PBE predicts that orthorhombic K3B2TaNb2O12 in Amm2, No. 38 (remark: doubtful: it includes the strain energy of another functional's geometry) has an excess enthalpy over a mechanical mixture of P-62m K3B2Ta3O12 and P-62m K3B2Nb3O12 of -0.206 meV atom⁻¹.